crystal & case & method & remark & net Mo atom uptake per ALD cycle at 200 °C [atoms/nm²] \\
\hline
ALD of Mo (thermal mode, substrate Mo(321), reactant 1 Mo((CH$_3$)$_3$CN)2(N(CH$_3$)$_2$)2, reactant 2 SiH$_4$) & doses: 10 Pa for 2 s then 100 Pa for 10 s, with 5 s purges & a mean-field microkinetic model on r2SCAN+rVV10//rev-vdW-DF2 (worse than guessing on published processes) & this model missed its lab check; every site acts as a step edge in the model; the model has no sink for the precursor's carbon, so any that stays limits growth; saturation is unsure, as dense layers rebuild the surface; no growth of Mo, with solid Si3N4 favoured; that may be false, as this functional puts deposition too far uphill & 0.00 \\